Simulation summary

At the DFT-r2SCAN level, Y6PtAg5 (space group Cmmm) shows a permittivity at 633 nm (ε1) of -3.8 and a permittivity at 633 nm (ε2) of 6.0.

At the DFT-r2SCAN level, PtLa$_{3}$Si$_{2}$ (space group Pnma) shows a mean Bader charge (La) of 1.38 e, a mean Bader charge (Pt) of -1.62 e and a mean Bader charge (Si) of -1.26 e.

At the r²SCAN+rVV10 shifted to the HSE06 gap level, C$_{19}$H$_{17}$NS (space group P$\bar{1}$) shows a refractive index at 589 nm (at 28° from a) of 1.78, a refractive index at 589 nm (at 30° from c) of 1.85 and a refractive index at 589 nm (at 29° from b) of 1.93.

At the DFT-r2SCAN level, La$_{4}$CaN$_{4}$ (space group I4/m) shows a site moments (Ca) of 0.05 μB.

At the DFT-r2SCAN level, hexagonal Laves phase Mg$_{2}$Ho shows a states at the Fermi level of 0.88 per eV per atom.

According to DFT-r2SCAN, SrMgIn2 (space group Pnma) has an elastic constant (C11) of 62.5 GPa, an elastic constant (C12) of 26.2 GPa, an elastic constant (C13) of 19.0 GPa, an elastic constant (C22) of 71.1 GPa, an elastic constant (C23) of 28.3 GPa and an elastic constant (C33) of 73.1 GPa.

According to DFT-r2SCAN, CuPd$_{2}$Mo (space group P4/mmm) has a formation energy of -0.07 eV per atom.

At the DFT-r2SCAN level, ZnRhNb$_{14}$ (space group Cmmm) shows a formation energy of -0.07 eV per atom.

According to DFT-r2SCAN, ZnAu$_{4}$Pd$_{4}$ (space group I4/mmm) has a unscreened plasma energy of free electrons of 6.29 eV, a least unscreened plasma energy over polarisations of 5.97 eV, a plasmonic quality −ε1/ε2 at 633 nm of 0.48, a sunlight absorbed by an opaque piece of 35 %, a daylight through a 10 nm film of 30 % and a width of hyperbolic range of 0.00 eV.

According to DFT-r2SCAN, IrNi$_{5}$Fe$_{6}$ (space group Cmmm) has a states at the Fermi level per eV per atom of its element (Fe 3d) of 0.75, a states at the Fermi level per eV per atom of its element (Ni 3d) of 0.45 and a states at the Fermi level per eV per atom of its element (Ir 5d) of 0.52.

At the r²SCAN+rVV10 level, SiSeS (space group Ima2) shows an electrons per atom (filled shells, Si 3p) of 2.2, an electrons per atom (filled shells, Se 4p) of 4.4, a band centre from the valence band top (filled shells, Se 4p) of -2.23 eV, an electrons per atom (filled shells, S 3p) of 4.5 and a band centre from the valence band top (filled shells, S 3p) of -2.84 eV.

At the DFT-r2SCAN level, BaSr$_{2}$B$_{2}$O$_{6}$ (space group C2/m) shows an elastic constant (C44) of 18.6 GPa, an elastic constant (C55) of 48.9 GPa, an elastic constant (C66) of 24.3 GPa, an elastic constant (C15) of 38.2 GPa, an elastic constant (C25) of 6.0 GPa and an elastic constant (C35) of 6.1 GPa.

According to r²SCAN shifted to the HSE06 gap, ZnMnS2 (space group P3m1) has an onset of direct absorption at 1 per μm of 3.43 eV, a computed onset above band gap of 0.14 eV, an onset of direct absorption at 10 per μm of 3.77 eV, a direct absorption at 589 nm of 0.00 per μm and an efficiency of an ideal solar cell 0.5 μm thick by direct absorption of 1.6 %.

According to DFT-HSE06, C11H9AgCl4N2O2 (space group P21) has a computed band gap of 3.53 eV.

At the DFT-r2SCAN level, ErSb$_{2}$O$_{4}$Cl (space group P4/mmm) (remark: 4f levels left out) shows a computed band gap of 1.27 eV.

According to r²SCAN+rVV10, C$_{6}$H$_{8}$NNaO$_{5}$ (space group Ima2) has an electron density of states mass of 3.0 m_e, an effective density of conduction states at 300 K of 1.3e+20 per cm³, a distance to the next conduction band of 0.20 eV, a hole mass of 7.8 m_e, a hole density of states mass of 9.2 m_e and an effective density of valence states at 300 K of 7e+20 per cm³.

At the DFT-r2SCAN level, In$_{8}$FeLa$_{2}$ (space group P4/mmm) shows a mean Bader charge (La) of 1.23 e, a mean Bader charge (Fe) of -0.08 e and a mean Bader charge (In) of -0.30 e.

At the DFT-r2SCAN level, YCeLa$_{2}$N$_{4}$ (space group P2/m) shows a states at the Fermi level per eV per atom of its element (La 5d) of 0.48, a states at the Fermi level per eV per atom of its element (La 4f) of 0.041, a states at the Fermi level per eV per atom of its element (Ce 5d) of 0.24, a states at the Fermi level per eV per atom of its element (Ce 4f) of 1.66, a states at the Fermi level per eV per atom of its element (Y 4d) of 0.23 and a states at the Fermi level per eV per atom of its element (N 2p) of 0.034.

At the DFT-r2SCAN level, Ag3Sn (space group P-6m2) shows a nearest neighbours (Ag–Ag) of 2.87 Å and a nearest neighbours (Ag–Sn) of 3.07 Å.

According to DFT-r2SCAN, Pu$_{2}$LuO$_{4}$ (space group Fd$\bar{3}$m) has a nearest neighbours (Lu–O) of 2.11 Å and a nearest neighbours (Pu–O) of 2.43 Å.

According to DFT-r2SCAN, Ru$_{2}$RaO$_{6}$ (space group P$\bar{3}$1m) has a net magnetic moment of 0.00 μB per atom.

According to DFT-r2SCAN, Rh$_{3}$Ru$_{2}$Sr$_{2}$B$_{4}$ (space group Fmmm) has an interband ε2 (0.5 eV) of 48, an interband ε2 (0.75 eV) of 30, an interband ε2 (1 eV) of 18, an interband ε2 (1.25 eV) of 20, an interband ε2 (1.5 eV) of 21 and an interband ε2 (2 eV) of 13.

Measurements on Fe2O3 (γ (maghemite)) find a saturation moment per atom of 0.478 μB (0 K). According to r²SCAN+U, Rh2O3(II)-type Fe2O3 (space group Pbcn) has a net magnetic moment of 0.00 μB per atom.

According to DFT-r2SCAN, Y3In3Al (space group C2/m) has a volume of 26.1 Å³ per atom.